{"compound": "gas-phase oxidative addition MoHCp(CO)2 + N2H4 → MoH(NH2)2Cp(CO)2", "method": "ωB97X-D3(BJ)", "Hirshfeld charge at the Mo center of the product [e]": 0.52}